Computed values

Formula & Symmetry & System & Functional & Result \\
\hline
BaPt2Zn4 & - & (100) film, about 8 Å thick (on the ordered crystal's own axes), with Mg for the outermost Zn & r2SCAN meta-GGA & electronic density of states near the Fermi level (within about 0.2 eV) 0.378 states/eV per atom \\
(100)-oriented Ir$_{8}$Co surface & I4/mmm & 8.0 Å thick & HSE06 hybrid DFT & electronic density of states near the Fermi level (within about 0.2 eV) 0.721 states/eV per atom; spin polarization around the Fermi energy 12.61 %; largest local spin magnetic moment μ$_{spin}$ 2.313 μ_B \\